Calculated properties

r²SCAN run on W3Cr [Fm-3m], (211) surface finished: γ_surf = 3.60 J/m²
r2SCAN+rVV10 run on LiLaBi2 [P4/nmm], (102) surface finished: γ_surf = 0.78 J/m²
RPBE run on vasilite (Pd16S7), (211) slab finished: γ_surf = 0.67 J/m²
r²SCAN run on Ca2ZrO4 [#55], (101) slab finished: γ_surf = 1.21 J/m²
r²SCAN run on YZn8In7Al8O32 [#12], (021) slab finished: γ_surf = 1.15 J/m²
r²SCAN run on Mg7CdZn16S24 [Pm], (11-1) surface finished: γ_surf = 0.52 J/m²
r2SCAN+rVV10 run on Hg2TeS [P3m1], (10-10) surface finished: γ_surf = 0.20 J/m²
r²SCAN run on La2Zn2O5 [#9], (010) slab finished: γ_surf = 0.88 J/m²
r²SCAN run on TaSbO4 [#2], (1-20) slab finished: γ_surf = 0.63 J/m²
r²SCAN run on Pd3CuGa [Cmmm], (311) surface finished: γ_surf = 1.48 J/m²
r²SCAN run on Zr3Pt4Sb4 [I-42m], (112) surface (remark: may be polar) finished: γ_surf = 1.52 J/m²
r2SCAN+rVV10 run on Tb3Se4 [I-43d], (332) surface finished: γ_surf = 0.77 J/m²
r2SCAN+rVV10 run on ordered Mg0.5Hg0.5S [#122], (100) slab (remark: perhaps lowered by a distortion) finished: γ_surf = 0.62 J/m²
r2SCAN+rVV10 run on alacranite (As8S9), (120) slab finished: γ_surf = 0.21 J/m²
r2SCAN+U run on MnB2O4 [#60], (010) slab finished: γ_surf = 0.63 J/m²
r²SCAN run on Mg3ZnO4 [Pm-3m], (310) surface finished: γ_surf = 1.49 J/m²
r²SCAN run on LiBiO2 [#57], (101) slab finished: γ_surf = 0.17 J/m²
r2SCAN+rVV10 run on HgBiSb [#12], (110) slab finished: γ_surf = 0.37 J/m²
r2SCAN+U run on NiGeTeO6 [P-31c], (0001) surface finished: γ_surf = 0.82 J/m²
r2SCAN+rVV10 run on BiAsSe3 [#160], (0001) slab finished: γ_surf = 0.16 J/m²
PBEsol run on AlTi4N3 [#194], (10-12) slab finished: γ_surf = 2.23 J/m²
r2SCAN+D4 run on 1T-TiSeS [#156], (0001) slab finished: γ_surf = 0.14 J/m²
r2SCAN+rVV10 run on C8O4Se2 [#58], (110) slab finished: γ_surf = 0.15 J/m²
r²SCAN run on Cu2HgSiSe2S2 [#5], (100) slab (remark: may be polar) finished: γ_surf = 0.70 J/m²
r²SCAN run on V3O5 [P2/c], (100) surface finished: γ_surf = 1.22 J/m²
r²SCAN run on LaNi4Cu [#187], (11-20) slab finished: γ_surf = 1.79 J/m²
PBEsol run on LaAu2 [#74], (010) slab finished: γ_surf = 1.08 J/m²
r²SCAN run on YAgO2 [#194], (10-10) slab finished: γ_surf = 0.84 J/m²
r²SCAN run on TaW3B4 [#25], (110) slab finished: γ_surf = 2.62 J/m²
r²SCAN run on Li4Zr3O8 [#13], (12-3) slab finished: γ_surf = 1.02 J/m²
r²SCAN run on Ra3GeO5 [I4/mcm], (112) surface finished: γ_surf = 0.72 J/m²
r2SCAN+U+rVV10 run on Na2Ni3O5 [C2/m], (113) surface finished: γ_surf = 0.98 J/m²